r²SCAN molecular dynamics gives one impact of a neutral 5 eV F atom on clean Si(100)-p(2×2) with buckled dimers (snapshot at peak force on a projectile launched straight down at a 0 K slab, toward a spot 0.1 Å from the highest Si atom, on a line 0.10 Å from a top Si and 1.82 Å from another Si 1.4 Å below the top) (remark: one trajectory, not a mean) a force on the projectile of 47.0 eV/Å, a distance from the projectile to the nearest Si atom of 1.19 Å and a depth of the projectile (below the host's highest atom, negative above it) of -1.19 Å. r²SCAN molecular dynamics gives one impact of a neutral 25 eV Ne atom on restructured model of amorphous Si₃N₄ containing NH₂ and NH (incident along the normal, aimed at a point 0.1 Å from the highest Si atom, on a line that passes 0.60 Å from H 0.7 Å above the top and 0.66 Å from N at the top, slab at 0 K, at the moment of the greatest force on the projectile) (remark: one trajectory, not a mean; a learned potential made the glass) a force on the projectile of 24.7 eV/Å, a distance from the projectile to the nearest N atom of 1.46 Å, a depth of the projectile (below the host's highest atom, negative above it) of -1.02 Å and a kinetic energy of the projectile of 10.59 eV.